Compound	Space group	System	Theory	Remark	Result
cubic Sc2O3	Ia-3	Al on Sc's site next to a vacancy of O, charge 0, on the Sc site with 6 O at 2.12 Å	r²SCAN	such values missed their lab check, which had only other elements	initial-state Sc 2p core-level binding energy shift relative to the pristine crystal for an atom 4.0 Å from the defect center (higher value of 2 inequivalent site types at that distance) 0.09 eV
Si2N2O	-	recoiling Si atom, sinoite structure, axes c < b < a, bonded to 3 N and 1 O, 200-atom cell at 0 K, kicked along [-0.32 1 -0.84], 36° from pointing at a bonded neighbour, on a line that passes 1.0 Å from the O atom 3.6 Å ahead	r2SCAN molecular dynamics	-	maximum excursion d_max of the primary knock-on atom (PKA) following a recoil of 74 eV 5.48 Å; maximum excursion d_max of the primary knock-on atom (PKA) following a recoil of 88.7 eV 6.25 Å; maximum excursion d_max of the primary knock-on atom (PKA) following a recoil of 97.2 eV 6.60 Å; maximum excursion d_max of the primary knock-on atom (PKA) following a recoil of 106 eV 6.86 Å
an O vacancy with added 2 H near the interface of amorphous La2O3 on amorphous HfO2	-	0.5 Å into the amorphous HfO2 from interface 1	HSE06	one site in one model; a lower structure may be missing; includes a wider rearrangement of the stack; not checked against measurements	ΔE_pass relative to H2 molecules, E_F at mid-gap of a-La2O3 (negative = exothermic) -1.01 eV
gallium zinc oxide (amorphous, 5 Ga per 1 Zn)	-	O atom (bonded to 3 Ga at 1.82 to 2.01 Å), defect-free, quenched sample 7	r²SCAN	such values missed their lab check; a learned potential made the glass	¹⁷O quadrupolar coupling constant C_Q 5.10 MHz; asymmetry parameter of the nuclear quadrupole interaction 0.76
two-layer HfSSe on HfS2 heterostructure in the AbC BaC stacking, with Se-Hf-S sequence from the bottom in the top layer	-	sites lettered from the bottom, anions in capitals, strained to a common lattice	r2SCAN+rVV10	not checked against measurements	Γ-point valence band edge referenced to the upper vacuum level -6.051 eV; proportion of the valence-band-edge state localised in layer 1 from the bottom 0.00 %; proportion of the valence-band-edge state localised in layer 2 from the bottom 100 %; CBM energy at the M point referenced to the top-surface vacuum level -5.097 eV; layer-projected weight of the conduction band minimum (CBM) on layer 1 from the bottom 96 %; layer-projected weight of the conduction band minimum (CBM) on layer 2 from the bottom 4 %
indium gallium oxide (amorphous, 1 In per 5 Ga)	-	O atom (bonded to 2 In and 2 Ga; 3.15 Å from the defect) at interstitial H (charge -1; as a hydroxyl; nearest metals In at 2.5 Å, Ga at 2.6 Å, Ga at 2.6 Å, In at 3.0 Å and Ga at 3.2 Å)	r²SCAN	such values missed their lab check; a learned potential made the glass; metals trap two of the electrons, and in HSE06 such forms are almost never as stable as charge +1	¹⁷O quadrupolar coupling constant C_Q -4.56 MHz; asymmetry parameter of the nuclear quadrupole interaction 0.01
α-cristobalite SiO2(101) with 4.9 single silanols per nm²	-	band of the antisymmetric N-C stretch of CH3 bonded to N (3 modes per cell) at the reacting site after the step Ge-O-H* + Hf(NMe2)4 → Ge-O-Hf(NMe2)3* + HNMe2 (earlier: GeCl4 binds at O-H and loses Cl as HCl, then H2O replaces the grafted group's Cl with OH, releasing HCl (three times)), 1.6 nm² cell	r2SCAN+rVV10	not checked against measurements; the product may have lower forms	absolute IR intensity A per cell (E-field perpendicular to the surface) 4.0 km/mol
the reaction chd* → cyclo[CH2CHCHCHCHCH]* + H* on Mo(110) precovered with 1.8 CH2CHCHCH2 per nm²	-	1.12 nm² cell, chd: 1,3-cyclohexadiene	harmonic transition-state theory on optB88-vdW//rev-vdW-DF2	the same calculation in rev-vdW-DF2 missed its lab check on clean surfaces' barriers; the layer has a lower arrangement that the search missed; may be too fast, as any rise to the separated fragments isn't counted	log10 of the rate constant of the forward reaction in s⁻¹ at 200 °C 11.7; log10 of the rate constant of the forward reaction in s⁻¹ at 300 °C 11.9; log10 of the rate constant of the forward reaction in s⁻¹ at 400 °C 12.1
one adsorbed Al atom at an A-type step (square microfacet) of Al(111) with an alternating Al–Bi step edge	-	-	transition-state theory on PBEsol with r2SCAN+rVV10's prefactor	the same calculation in r2SCAN+rVV10 missed its lab check on barriers; the adatom is metastable, as it's lower once it enters or rearranges the surface; the added element's arrangement is assumed; only a scale, as the barrier is under 3 kT	per-path rate constant for adatom hopping on the terrace at 25 °C 4.3e+11 s⁻¹; per-path rate constant for adatom hopping on the terrace at 100 °C 6.7e+11 s⁻¹; per-path rate constant for adatom hopping on the terrace at 250 °C 1.1e+12 s⁻¹; per-path rate constant for adatom hopping on the terrace at 400 °C 1.5e+12 s⁻¹
CH3OH* → CH3O* + H* on the Al-terminated Ni2Al3(10-11) surface	-	-	r2SCAN+rVV10//rev-vdW-DF2	not checked against measurements	surface reaction energy ΔE, each adsorbate in its own cell -1.53 eV
gaseous Ta(CH2SiMe3)Cl4	-	name: tetrachloro(trimethylsilylmethyl)tantalum	r2SCAN-D4//ωB97X-D3(BJ)	not checked against measurements; the ion is at best metastable	adiabatic IP 8.78 eV
NH3 adsorbed on Ir(111) precovered with 2.5 Me-amd per nm²	-	1.61 nm² cell, Me-amd: N,N'-dimethylacetamidinate	optB88-vdW//rev-vdW-DF2	the same calculation in rev-vdW-DF2 missed its lab check on clean surfaces	adsorption energy, with more negative values meaning stronger binding -0.83 eV
hexagonal La2O3	P-3m1	Li on La's site	DD-RSH-CAM	this charge state isn't settled	distance between Li and its nearest neighbor O in the -2 charge state 2.04 Å; Δr(Li) from the lattice site, q = -2 0.76 Å
Ta2N	P-31m	helium in an interstitial position, most stable site, He taken from He gas	RPBE on rescaled r2SCAN geometries	not checked against measurements	solution energy without ZPE correction 4.90 eV; ZPE-corrected solution energy (ZPE from r2SCAN) 5.00 eV
amorphous indium gallium zinc oxide with an atomic ratio of In:Ga:Zn = 3:2:1	-	O atom (bonded to 2 In, 1 Ga and 1 Zn; 3.58 Å from the defect) at an O vacancy (charge +2; the missing O was bonded to 1 In, 2 Ga and 1 Zn; nearest metals Zn at 2.4 Å, Ga at 2.5 Å, In at 2.8 Å, Ga at 2.9 Å and Ga at 3.5 Å)	HSE06 on r2SCAN geometries	such values missed their lab check; a learned potential made the glass; the sign means little, as η is near 1	¹⁷O quadrupolar coupling constant C_Q 2.27 MHz
AlN	-	lithium-for-aluminum substitution paired with a titanium-for-aluminum substitution, charge +1, spin 1, about C1 symmetry, nucleus: Li with 4 N at 1.91 to 2.28 Å, part of the defect, 2.16 Å from the atom with the most spin	r2SCAN on HSE06 geometries	the ground state is unsure	contact hyperfine coupling to the lithium-7 nucleus -7.41 MHz; anisotropic ⁷Li hyperfine constant b (A∥ = a + 2b) -1.51 MHz; C_Q(⁷Li) 0.34 MHz; net unpaired spin inside the atomic Voronoi polyhedron 0.066 electrons
the aqueous oxidation of the Si-Si bond of Si(OH)3-Si(SiH3)(GeH3)2 (a cluster model of SiGe) by HO2⁻	-	3 further explicit waters, etchant at 1 mol/L, multistep oxidation	ωB97M-V/SMD//B3LYP-D4	this method missed its lab check	electronic energy ΔE of the prereaction complex referenced to the free reactants -90.6 kJ/mol; ΔE_elec of TS1 (Si–O formation, H transfer) vs. separated reactants -58.2 kJ/mol; electronic energy of INT (adduct) relative to infinitely separated reactants -79.9 kJ/mol; TS2 electronic energy relative to the reactant asymptote, concerted Si-O formation, Si-Si and O-O cleavage with H transfer -48.8 kJ/mol; E_el(product complex) − E_el(separated reactants) -597.3 kJ/mol
pristine GaAs(110)	-	C atom (bonded to O and 2 C, and to As of the surface) of intact adsorbed hexafluoroacetylacetone (enol), coverage 0.74 per nm²	r2SCAN+rVV10	-	d(C–O) 1.42 Å; shortest C–C bond 1.49 Å; longest C–C bond length 1.53 Å; C–As bond length to the surface 2.05 Å; height above the topmost non-hydrogen atom of the adsorbate-free surface 1.4 Å
5 TiCl4 (g) + 13 SiH3N(CH3)2 (g) → Ti5Si3 (s) + 13 CH3NCH2 (g) + 10 SiCl2 (g) + 26 H2 (g)	-	-	CCSD(T) with measured sublimation enthalpies and rev-vdW-DF2's formation energy of the solid	-	ΔH_r at 298 K 31.52 eV
Zn4SeS3	P-43m	phosphorus-for-selenium substitution, an ordered alloy	DD-RSH-CAM	this method missed its lab check on levels	luminescence band width at room temperature for capture of an electron by the defect with charge 0 0.41 eV
an extra O atom in amorphous Hf41Si11N48	-	mean over cells, at the highest saddle of the easiest endless path	r²SCAN	a learned potential made the glass	d_min(O–host) 1.73 Å; O coordination number 3.3
reaction Rh(acac)(CO)2* → Rh(CH3C(O)CHC(CH2)O)(CO)2* + H* on Rh(211) precovered with 1.7 acac per nm²	-	1.78 nm² cell, acac: acetylacetonate	r2SCAN+rVV10//rev-vdW-DF2	the same calculation in rev-vdW-DF2 missed its lab check on clean surfaces' barriers; the slab's lower magnetic state isn't used; it binds differently on the clean surface	change in transition-state energy from the clean surface, with both energies relative to the gas 1.59 eV
ferroelectric o-phase (Pca21) Hf0.5Zr0.5O2 (001) layer between two grounded Ta-terminated TaN (111) contacts	-	8 cation planes thick, ordered alloy, rock-salt TaN strained to fit the film, abrupt single-domain model, polarization counted from cubic fluorite, with 1/2 O removed for each outermost cation at its top interface, polarized toward the top interface	r2SCAN+rVV10	not checked against measurements	mean bulk cation–anion polar displacement along the out-of-plane direction 0.29 Å
antiferrodistortive SrTiO3	-	tungsten-for-titanium substitution, charge +1, spin 1/2, about C1 symmetry, nucleus: O with 1 W at 1.94 Å, 1 Ti at 2.01 Å and 2 Sr at 2.72 to 2.74 Å, 1.94 Å from the atom with the most spin	r2SCAN on HSE06 geometries	some of the distortion may be the host's own	C_Q(¹⁷O) -1.26 MHz; net unpaired spin inside the atomic Voronoi polyhedron 0.025 electrons